First-principles data

The (100) surface of Lu2Al2GeSi [Imm2] (7.9 Å film) was studied in DFT (PBE), where its electronic DOS in a window of about ±0.2 eV centered on the Fermi energy equals 0.433 states/eV per atom. Within DFT (PBE), the (010) facet of platinum nickel germanide PtNiGe2 [Pmc2_1, no. 26] (film 6.1 angstroms in thickness) is found to have an electronic DOS in a window of about ±0.2 eV centered on the Fermi energy of 0.620 states/eV per atom. Within DFT (PBEsol), the (10-10) facet of hexagonal ReB2 (film 5.0 angstroms in thickness) is found to have an electronic DOS in a window of about ±0.2 eV centered on the Fermi energy of 0.357 states/eV per atom. The (111) facet of L12-ordered PdFe3 (film 8.5 angstroms in thickness) was studied in DFT (PBEsol), where its electronic DOS in a window of about ±0.2 eV centered on the Fermi energy equals 1.161 states/eV per atom, its electron spin polarization in an energy window around E_F equals -74.06 % and its highest spin moment of any atom equals 2.785 Bohr magnetons. Within DFT (PBE), the (10-10) surface of MoN [P63/mmc] (4.9 Å film) is found to have an electronic DOS in a window of about ±0.2 eV centered on the Fermi energy of 0.508 states/eV per atom. A sheet of α-TiCl3 [R-3] (1 layer) was studied in WC, where its electronic DOS in a window of about ±0.2 eV centered on the Fermi energy equals 0.678 states/eV per atom, its electron spin polarization in an energy window around E_F equals 99.95 % and its highest spin moment of any atom equals 0.800 Bohr magnetons. Within PBE+D2, the (110) surface of L10 NiZn [P4/mmm] (11.5 Å film) is found to have an electronic DOS in a window of about ±0.2 eV centered on the Fermi energy of 0.441 states/eV per atom. The (001) facet of Pt [Fm-3m, no. 225] (film 15.9 angstroms in thickness) was studied in DFT (PBEsol), where its electronic DOS in a window of about ±0.2 eV centered on the Fermi energy equals 1.991 states/eV per atom. Within DFT (PBEsol), the (001) facet of tantalum niobium silicide Ta2NbSi6 [C222, no. 21] (film 19.7 angstroms in thickness) is found to have an electronic DOS in a window of about ±0.2 eV centered on the Fermi energy of 0.566 states/eV per atom. Within DFT (PBE), the (010) facet of ScBaGeSi [Amm2, no. 38] (film 6.4 angstroms in thickness) is found to have an electronic DOS in a window of about ±0.2 eV centered on the Fermi energy of 1.126 states/eV per atom. Within r2SCAN meta-GGA, the (110) facet of niobium nickel silicide NbNiSi [F-43m, no. 216] (film 4.0 angstroms in thickness) is found to have an electronic DOS in a window of about ±0.2 eV centered on the Fermi energy of 1.073 states/eV per atom. Within DFT (PBE), the (100) surface of PtNiSi2 [Pmn21] (3.5 Å film) is found to have an electronic DOS in a window of about ±0.2 eV centered on the Fermi energy of 0.605 states/eV per atom. Within DFT (PBEsol), the (001) facet of Pt-Sn compound PtSn4 [Ccce, no. 68] (film 6.4 angstroms in thickness) is found to have an electronic DOS in a window of about ±0.2 eV centered on the Fermi energy of 0.498 states/eV per atom. The (100) facet of calcium iron cobalt phosphide CaFeCoP2 [I-4m2, no. 119] (film 5.7 angstroms in thickness) was studied in DFT (PBE) (remark: doubtful), where its electronic DOS in a window of about ±0.2 eV centered on the Fermi energy equals 0.960 states/eV per atom. Within r2SCAN meta-GGA, the (001) surface of LaTiGe2 [Cmcm] (10.4 Å film) is found to have an electronic DOS in a window of about ±0.2 eV centered on the Fermi energy of 0.913 states/eV per atom. Within r2SCAN meta-GGA, the (001) facet of Hf-Au compound Hf2Au [I4/mmm, no. 139] (film 5.8 angstroms in thickness) is found to have an electronic DOS in a window of about ±0.2 eV centered on the Fermi energy of 1.889 states/eV per atom. Within DFT (PBEsol), the (11-20) facet of Re-Ru compound ReRu [R-3m, no. 166] (film 9.5 angstroms in thickness) is found to have an electronic DOS in a window of about ±0.2 eV centered on the Fermi energy of 1.015 states/eV per atom. Within DFT (PBE), the (0001) facet of Fe-Co compound FeCo2 [P-3m1, no. 164] (film 12.3 angstroms in thickness) is found to have an electronic DOS in a window of about ±0.2 eV centered on the Fermi energy of 1.267 states/eV per atom, an electron spin polarization in an energy window around E_F of -71.85 % and a highest spin moment of any atom of 2.485 Bohr magnetons. The (010) facet of Fe-Co compound Fe3Co [Immm, no. 71] (film 4.0 angstroms in thickness) was studied in DFT (PBEsol), where its electronic DOS in a window of about ±0.2 eV centered on the Fermi energy equals 1.050 states/eV per atom, its electron spin polarization in an energy window around E_F equals -51.06 % and its highest spin moment of any atom equals 2.663 Bohr magnetons. The (010) facet of orthorhombic SnPd (film 6.0 angstroms in thickness) was studied in DFT (PBE), where its electronic DOS in a window of about ±0.2 eV centered on the Fermi energy equals 0.540 states/eV per atom. The (11-20) facet of Ag-Ga-Sn compound Ag2GaSn [P-6m2, no. 187] (film 8.1 angstroms in thickness) was studied in DFT (PBEsol) (remark: doubtful), where its electronic DOS in a window of about ±0.2 eV centered on the Fermi energy equals 0.414 states/eV per atom. The (010) facet of ordered Hf0.5Ti0.5Si [Pmc2_1, no. 26] (film 15.3 angstroms in thickness) was studied in DFT (PBEsol), where its electronic DOS in a window of about ±0.2 eV centered on the Fermi energy equals 0.609 states/eV per atom. Within DFT (PBE), the (110) facet of Co-Pd compound Co3Pd [Pmmm, no. 47] (film 8.3 angstroms in thickness) is found to have an electronic DOS in a window of about ±0.2 eV centered on the Fermi energy of 0.975 states/eV per atom, an electron spin polarization in an energy window around E_F of -73.99 % and a highest spin moment of any atom of 1.889 Bohr magnetons. Within DFT (PBE), a (10-10)-oriented slab of scandium copper silicide ScCuSi (roughly 11 angstroms thick, using the ordered phase's crystallographic axes, outermost scandium atoms replaced by cadmium) is found to have an electronic DOS in a window of about ±0.2 eV centered on the Fermi energy of 0.499 states/eV per atom.